the reaction Zn(C2H5)2* + MoO2Br2* → Zn(C2H5)2Br* + MoO2Br* on Mo(110) | r²SCAN+rVV10//rev-vdW-DF2 (remark: the same calculation in rev-vdW-DF2 missed its lab check; no saddle, and the path may rise further; a reactant or product has no intact minimum) | energy of the proposed path's top above the separately adsorbed reactants: 0.77 eV